Task: estimate the LAK on r2SCAN geometries result for an In atom (bonded to 5 O; 2.69 Å from the defect) at interstitial H (charge +1; as a hydroxyl; nearest metals Zn at 2.2 Å, Ga at 2.4 Å, Zn at 2.6 Å, Zn at 2.7 Å and In at 2.7 Å) in a-InGaZnO4 (cooling rate 270 K/ps) (remark: such values missed their lab check, which had only other elements; a learned potential made the glass).
Answer: C_Q(¹¹⁵In) 313 MHz